Calculated properties

* GaAl3Sb4 (P-4m2), at 8 GPa: DFT-LDA lattice parameter a 4.171 angstrom, lattice constant c 11.75 angstrom, volumetric mass density 5.180 g cm⁻³, mean nearest-neighbor separation 2.548 angstrom, minimum distance from Sb to its nearest neighbors 2.537 angstrom, maximum distance from Sb to its first-shell neighbors 2.556 angstrom
* ordered Na3OCl0.5I0.5 (P4/mmm): GGA-PBE lattice parameter a 4.640 angstrom, lattice constant c 9.282 angstrom, volumetric mass density 2.761 g cm⁻³, mean nearest-neighbor separation 2.494 angstrom